As measured, Be (hcp, P63/mmc) has a mean surface energy of 1 J/m².
Task: estimate the PET-OMAD-S (machine-learned potential) result for the (11-20) surface of Be (P63/mmc) (10.2 Å film).
Answer: γ_surf 2.3 J m-2